First-principles data

anatase TiO2 with 1 Sr for Ti and 1 O vacancy in 12 formula units, lowest arrangement found, stress-free, space group P1, the ideal anatase cell's axes a ≤ b, single domain at 0 K and fixed strain / LDA (remark: the same calculation in r2SCAN+rVV10 missed its lab check; the anatase cell is partly reconstructed) / orientationally averaged static dielectric constant: 33.1 / total (electronic + ionic) dielectric constant along a: 35.5 / b-axis static dielectric constant: 38.3 / static permittivity εc: 25.5
thermal-mode ALD Ir on Ir(211) (precursor: IrF₆, co-reactant: HCOOH), doses: 10 Pa for 2 s then 100 Pa for 10 s, with 5 s purges / a mean-field microkinetic model on optB88-vdW//rev-vdW-DF2 (worse than guessing on published processes) (remark: this model missed its lab check; every site acts as a step edge in the model; etching; that may be false, as this functional puts deposition too far uphill) / net Ir GPC at 200 °C: -4.3 atoms/nm² / net Ir GPC at 300 °C: -9300 atoms/nm² / net Ir GPC at 400 °C: -40000 atoms/nm²